Computed values

zincblende boron nitride, vacancy-Si pair (VN–SiB), charge +1, spin 1/2, about Cs symmetry, nucleus: B with 4 N at 1.54 to 1.57 Å, 2.54 Å from the atom with the most spin, mean of 2 alike by DD-PBE0 on HSE06 geometries => isotropic component of the boron-11 hyperfine interaction 5.42 MHz, dipolar hyperfine coupling T of ¹¹B (A∥ = a_iso + 2T) 0.87 MHz, nuclear quadrupole coupling constant of ¹¹B -0.27 MHz, atomic spin population (Voronoi partitioning) 0.005 electrons